The (210) surface of LiF (space group Fm-3m) (16.1 Å slab, cut between atomic planes 0.89 Å apart, with Li and F outermost on both sides, reconstructed in a cell of 3.99 × 8.92 Å, for the outermost F atom) was studied in DFT (r2SCAN), where its Bader charge equals -0.92 e and its shortest F-Li distance equals 1.919 Å.